DFT results

crystal	space group	system	method	net spin moment of the cell [μB]	largest spin moment on one atom [μB]
GeSiO4	P21	P substituting for O (site 1 of 4), 1 in 16	LDA	1	0.365